Calculated properties

| Compound | Case | Method | Energy to create a vacancy of the most electronegative constituent (RPA-corrected) [eV] |
|---|---|---|---|
| Nowotny–Juza LiZnN | neutral nitrogen vacancy defect (Vac_N) | r²SCAN with the RPA's correction | 2.59 |